monoclinic TiSnS₄ (P2/m, monoclinic), sheet, 2 layers by PBE+D3(BJ) (remark: doubtful) → density of states within about 0.2 eV of the Fermi level 0.137 states/eV per atom
orthorhombic PdNi₃ (Pmmm, orthorhombic), (110) face, 4.1 Å film by DFT-PBEsol → surface energy 2.00 J/m2
trigonal InGaSb₂ (P3m1, trigonal), (11-20) face, 6.7 Å film by PET-OMAD-S (machine-learned potential) → surface energy 0.41 J/m2
L11 PtCu (R-3m, rhombohedral), (10-10) face, 3.9 Å film by DFT-PBE → work function 5.30 eV
rhombohedral Y₂ScInN₄ (R3m, rhombohedral), (11-20) face, 5.0 Å film by DFT-PBEsol → computed smallest direct gap 0.625 eV
In2GaAl2As5 (Cm) by PET-MAD-S 1.6 (machine-learned potential) → formation energy -0.48 eV/atom
CdSbS2Cl (Pnma), (001) surface, 6.4 Å film by DFT-PBE → ionization energy 5.58 eV
trigonal W₂Se₃Te (P3m1, trigonal), chlorine substitutional on selenium (site 2 of 3), 8.33% Cl by rev-vdW-DF2 → lattice constant a 3.341 Å, lattice constant c 13.35 Å, mean distance from the doped site to its 3 nearest neighbours 2.507 Å, change in volume per atom -1.097 %
Ga2SeS, neutral S-on-Se antisite in a sheet, 32-atom cell by DFT-PBEsol → ionization energy 6.02 eV
cubic MgZnAl₄O₈ (F-43m, cubic), neutral hydrogen in an interstitial position, 28-atom cell, from the pure elements by DFT-PBEsol → formation energy 2.94 eV
hexagonal NbWSe₄ (P-6m2, hexagonal), phosphorus substitutional on selenium (next to 3 W), 6.25% P by rVV10 → density of states within about 0.4 eV of the Fermi level 0.513 states/eV per atom
In2Ga3AlSb5As (Cm) by MACE-MPA-0+D3(BJ) (machine-learned potential) → volume 29.6 Å³/atom
tetragonal CaIn (I4/mmm, tetragonal) by DFT-PBEsol → lattice constant a 7.249 Å, lattice constant c 8.306 Å
tetragonal PbSi₂Ge₃ (I-4m2, tetragonal), (100) face, 6.2 Å film by PET-OMAD-S (machine-learned potential) → surface energy 0.78 J/m2
TiAsCl (P3m1), neutral Ti vacancy, under +1% of biaxial strain in the (0001) plane, 27-atom cell by PBE+D3(BJ) → mean outward shift of the defect site's first shell of neighbours -0.148 Å, largest shift of a host atom 1.142 Å
rhombohedral Mo₂N (R-3m, rhombohedral), (10-11) face, 9.8 Å film by DFT-PBEsol → density of states within about 0.2 eV of the Fermi level 0.665 states/eV per atom